Computed values

| compound | case | theory | remark | decadic logarithm of the uptake rate ratio r(Mo(110))/r(SiO2) at 150 °C | decadic logarithm of the uptake rate ratio r(Mo(110))/r(SiO2) at 250 °C | decadic logarithm of the uptake rate ratio r(Mo(110))/r(SiO2) at 350 °C |
|---|---|---|---|---|---|---|
| pristine Mo(110) compared to a-SiO2 with a surface OH density of 4.1 per nm² | initial uptake of tetrakis(ethylmethylamido)hafnium with no inhibitor, p_precursor = 10 Pa | transition-state theory on optB88-vdW//r2SCAN+rVV10 (no better than guessing on published processes) | r2SCAN+rVV10 missed its lab check on sticking probabilities; first steps on ideal surfaces, not a film's selectivity; one patch of a glass that a learned potential made; the slab has a lower form; this approach missed its lab check on selectivity; uptake on Mo(110) may be too high; uptake on SiO2 may be too high | 0.0 | 0.0 | 0.0 |